Computed values

zinc-blende BeSe (F-43m)
functional: r²SCAN
cell volume per atom: 17.2 Å³ per atom